Calculations on 2H-SiC (-2% biaxial strain in the (0001) plane) with GW (G0W0@PBE) yield a theoretical energy gap of 2.9 eV. In experiments on unstrained SiC (2H, P63mc), the band gap is 3.3 eV.
Calculations on MgZnSe2 in R3m (at 4.5 GPa) with DFT-PBEsol yield a hole effective mass (harmonic mean over directions) of 0.312 m_e.